| formula | system | method | magnesium–sulfuryl O bond length [Å] | Mg–O(hydroxo) bond length [Å] | distance from Mg to the nearest coordinated water oxygen [Å] | d_max(Mg–OH2) [Å] |
|---|---|---|---|---|---|---|
| Mg(SO₄)(OH)(H₂O)₄⁻ (aq) | octahedral, singlet, ligand bound by 1 sulfuryl O; ligand, in any protonation state: sulfate | B3LYP-D4/C-PCM with no outer waters | 2.055 | 1.993 | 2.122 | 2.198 |